Calculated properties

CeRh2Si2 in I4/mmm, No. 139; r2SCAN; elastic constant C11: 241 GPa; elastic constant C12: 104 GPa; elastic constant C13: 86.0 GPa; elastic constant C33: 211 GPa; elastic constant C44: 107 GPa; elastic constant C66: 127 GPa
Bi2Si2O7 in C2/m; r2SCAN (remark: elastically unstable); elastic constant C46: 42.5 GPa
MgCdTeSe in I212121, No. 24; r2SCAN+rVV10; elastic constant C44: 20.3 GPa; elastic constant C55: 20.4 GPa; elastic constant C66: 21.2 GPa
monoclinic PrPO4; r2SCAN; elastic constant C11: 269 GPa; elastic constant C12: 72.2 GPa; elastic constant C13: 72.8 GPa; elastic constant C22: 229 GPa; elastic constant C23: 73.3 GPa; elastic constant C33: 199 GPa
CaY2F8 in C2/m, No. 12; r2SCAN (remark: elastically unstable); elastic constant C11: 196 GPa; elastic constant C12: 49.8 GPa; elastic constant C13: 41.2 GPa; elastic constant C22: 204 GPa; elastic constant C23: 57.0 GPa; elastic constant C33: 148 GPa
Ni3(SeO3)3·H2O in P-1, No. 2; r2SCAN+U; elastic constant C44: 28.3 GPa; elastic constant C55: 34.5 GPa; elastic constant C66: 29.7 GPa; elastic constant C14: -1.2 GPa; elastic constant C15: 1.7 GPa; elastic constant C16: -4.6 GPa
La6BiS4 in Cmcm; r2SCAN+rVV10; elastic constant C11: 112 GPa; elastic constant C12: 58.1 GPa; elastic constant C13: 47.8 GPa; elastic constant C22: 92.2 GPa; elastic constant C23: 56.0 GPa; elastic constant C33: 111 GPa
La4Ga2Si5 in P2/m, No. 10; r2SCAN; elastic constant C44: 61.3 GPa; elastic constant C55: 51.7 GPa; elastic constant C66: 65.4 GPa; elastic constant C15: -1.0 GPa; elastic constant C25: 6.6 GPa; elastic constant C35: -5.6 GPa
Mn2InTaO6 in R3, No. 146; r2SCAN+U; elastic constant C15: -6.0 GPa
K3NO4 in Pnma, No. 62; r2SCAN; elastic constant C11: 75.7 GPa; elastic constant C12: 30.7 GPa; elastic constant C13: 34.7 GPa; elastic constant C22: 64.2 GPa; elastic constant C23: 28.4 GPa; elastic constant C33: 53.8 GPa
vacancy-ordered double perovskite Cs2WCl6; r2SCAN+U+rVV10; elastic constant C11: 20.4 GPa; elastic constant C12: 13.7 GPa; elastic constant C44: 11.0 GPa
Rb2SbBr6 in Fm-3m, No. 225; r2SCAN+rVV10; elastic constant C11: 26.0 GPa; elastic constant C12: 14.3 GPa; elastic constant C44: 11.4 GPa
GaCrF4 in C2/c; r2SCAN+U; elastic constant C11: 72.8 GPa; elastic constant C12: 15.6 GPa; elastic constant C13: 22.9 GPa; elastic constant C22: 70.6 GPa; elastic constant C23: 31.2 GPa; elastic constant C33: 73.1 GPa
pyrite-type NiAs2 in Pa-3, No. 205; r2SCAN; elastic constant C11: 280 GPa; elastic constant C12: 50.5 GPa; elastic constant C44: 56.5 GPa
MnPd11 in Immm; r2SCAN; elastic constant C11: 224 GPa; elastic constant C12: 151 GPa; elastic constant C13: 153 GPa; elastic constant C22: 226 GPa; elastic constant C23: 152 GPa; elastic constant C33: 226 GPa
Y6IrTe5 in C2/m, No. 12; r2SCAN+rVV10; elastic constant C46: 9.9 GPa
C10H7F3O3 in P-1, No. 2; r2SCAN+rVV10; elastic constant C44: 7.1 GPa; elastic constant C55: 5.4 GPa; elastic constant C66: 5.2 GPa; elastic constant C14: -0.1 GPa; elastic constant C15: 2.0 GPa; elastic constant C16: -0.1 GPa
Sc5Zr3N8 in R-3m, No. 166; r2SCAN; elastic constant C11: 463 GPa; elastic constant C12: 115 GPa; elastic constant C13: 117 GPa; elastic constant C33: 456 GPa; elastic constant C44: 174 GPa; elastic constant C14: -2.2 GPa
V2WMo2 in C2/m, No. 12; r2SCAN; elastic constant C46: -18.6 GPa
La3Ge4Si2 in C2/m, No. 12; r2SCAN (remark: elastically unstable); elastic constant C11: 129 GPa; elastic constant C12: 57.2 GPa; elastic constant C13: 30.4 GPa; elastic constant C22: 86.7 GPa; elastic constant C23: 71.6 GPa; elastic constant C33: 115 GPa
monoclinic BiCrO3; r2SCAN+U; elastic constant C44: 83.5 GPa; elastic constant C55: 91.5 GPa; elastic constant C66: 81.5 GPa; elastic constant C15: 1.2 GPa; elastic constant C25: 17.2 GPa; elastic constant C35: 2.2 GPa
LaNiRhSbP in P4/nmm, No. 129; r2SCAN; elastic constant C11: 189 GPa; elastic constant C12: 95.5 GPa; elastic constant C13: 89.9 GPa; elastic constant C33: 194 GPa; elastic constant C44: 71.9 GPa; elastic constant C66: 55.0 GPa
TaNbW2B4 in Pmm2, No. 25; r2SCAN; elastic constant C11: 585 GPa; elastic constant C12: 200 GPa; elastic constant C13: 194 GPa; elastic constant C22: 540 GPa; elastic constant C23: 211 GPa; elastic constant C33: 569 GPa
Rh4Zn2AlSn in P4/mmm, No. 123; r2SCAN; elastic constant C11: 332 GPa; elastic constant C12: 118 GPa; elastic constant C13: 147 GPa; elastic constant C33: 311 GPa; elastic constant C44: 107 GPa; elastic constant C66: 81.4 GPa